Crystal; Space group; System; Method; Remark; Quadrupole coupling eQVzz/h of ²⁷Al [MHz]; Net spin on the atom (in its Voronoi cell) [electrons]
wurtzite AlN; P63mc, #186; oxygen substituting for nitrogen next to yttrium substituting for aluminum (O_N–Y_Al), charge 0, spin 1/2, about C1 symmetry, nucleus: Al with 3 N at 1.90 to 1.92 Å and 1 O at 2.01 Å, with the most spin; DD-PBE0 on HSE06 geometries; this charge is never the stable one; 9.70; 0.252